Simulation summary

compound & space group & method & result & experiment \\
\hline
W2GaC & P63/mmc, hexagonal & HSE & elastic constant C33 349.9 GPa; elastic constant C44 144.8 GPa; VRH Poisson's ratio 0.298; isotropic aggregate VP 5.156 km/s; vt (polycrystal) 2.768 km/s; Debye temperature from elastic constants 389.7 K & - \\
Co2PtAl3 & P4/mmm & HSE & elastic constant C33 306.4 GPa; elastic constant C44 116.6 GPa; VRH Poisson's ratio 0.255; isotropic aggregate VP 6.368 km/s; vt (polycrystal) 3.654 km/s; Debye temperature from elastic constants 524.9 K & - \\
Hf2Sn2O & P4/mmm & GGA-PBEsol & elastic constant C33 337.4 GPa; elastic constant C44 31.69 GPa; VRH Poisson's ratio 0.348; isotropic aggregate VP 3.944 km/s; vt (polycrystal) 1.905 km/s; Debye temperature from elastic constants 238.3 K & - \\
Ta5Mo & P4/mmm & GGA-PBEsol & elastic constant C33 311.2 GPa; elastic constant C44 49.71 GPa; VRH Poisson's ratio 0.370; isotropic aggregate VP 4.316 km/s; vt (polycrystal) 1.961 km/s; Debye temperature from elastic constants 254.9 K & - \\
Y2ZnPd3 & R-3m, rhombohedral & HSE & elastic constant C33 203.6 GPa; elastic constant C44 21.31 GPa; VRH Poisson's ratio 0.340; isotropic aggregate VP 4.367 km/s; vt (polycrystal) 2.149 km/s; Debye temperature from elastic constants 270.4 K & - \\
ScAlO3 & R-3, rhombohedral & r²SCAN & elastic constant C33 349.2 GPa; elastic constant C44 113.3 GPa; VRH Poisson's ratio 0.288; isotropic aggregate VP 9.541 km/s; vt (polycrystal) 5.204 km/s; Debye temperature from elastic constants 800.3 K & ScAlO3 (perovskite, Pnma): longitudinal speed of sound 10.08 km/s (isotropic aggregate value), transverse speed of sound 5.72 km/s (isotropic aggregate value) \\
CsCdBi & P4/nmm, tetragonal & GGA-PBEsol & elastic constant C33 21.77 GPa; elastic constant C44 5.29 GPa; VRH Poisson's ratio 0.272; isotropic aggregate VP 2.049 km/s; vt (polycrystal) 1.147 km/s; Debye temperature from elastic constants 113.5 K & - \\
Ir2PtAl4 & R-3m, rhombohedral & GGA-PBEsol & elastic constant C33 292.9 GPa; elastic constant C44 85.46 GPa; VRH Poisson's ratio 0.292; isotropic aggregate VP 5.358 km/s; vt (polycrystal) 2.903 km/s; Debye temperature from elastic constants 392.1 K & - \\
TaSiP & P4/nmm, tetragonal & HSE03 & elastic constant C33 458.0 GPa; elastic constant C44 107.7 GPa; VRH Poisson's ratio 0.222; isotropic aggregate VP 6.421 km/s; vt (polycrystal) 3.840 km/s; Debye temperature from elastic constants 513.1 K & - \\
MgYZn2Pb & I-4m2, tetragonal & GGA-PBEsol & elastic constant C33 121.0 GPa; elastic constant C44 35.82 GPa; VRH Poisson's ratio 0.257; isotropic aggregate VP 3.998 km/s; vt (polycrystal) 2.285 km/s; Debye temperature from elastic constants 273.4 K & - \\
TaTiN & P-3m1 & GGA-PBEsol & elastic constant C33 459.4 GPa; elastic constant C44 120.4 GPa; ħω_p (directional average) 3.305 eV; ħω_p,ab 3.099 eV; ħω_p,c 3.683 eV; (ρλ)_avg over directions 20.27 10⁻¹⁶ Ω m² & - \\
InGeTe3 & P-31m, trigonal & rVV10 & elastic constant C33 37.88 GPa; elastic constant C44 13.37 GPa; VRH Poisson's ratio 0.304 & - \\
KCdCl2Br & P4/mmm, tetragonal & LDA & elastic constant C33 67.78 GPa; elastic constant C44 8.94 GPa; VRH Poisson's ratio 0.327; isotropic aggregate VP 3.968 km/s; vt (polycrystal) 2.011 km/s; Debye temperature from elastic constants 220.7 K & - \\
Ti2SnO6 & P-31m, trigonal & GGA-PBEsol & elastic constant C33 276.1 GPa; elastic constant C44 123.6 GPa; VRH Poisson's ratio 0.275; isotropic aggregate VP 8.200 km/s; vt (polycrystal) 4.568 km/s; Debye temperature from elastic constants 686.7 K & - \\
NbNiSi & P63mc, hexagonal & GGA-PBEsol & elastic constant C33 275.6 GPa; elastic constant C44 104.6 GPa; ħω_p (directional average) 2.434 eV; ħω_p,ab 1.729 eV; ħω_p,c 3.434 eV; (ρλ)_avg over directions 19.54 10⁻¹⁶ Ω m² & - \\
Ti3HfCN3 & P4/mmm & GGA-PBEsol & elastic constant C33 551.5 GPa; elastic constant C44 171.6 GPa; VRH Poisson's ratio 0.218; isotropic aggregate VP 8.371 km/s; vt (polycrystal) 5.026 km/s; Debye temperature from elastic constants 766.4 K & - \\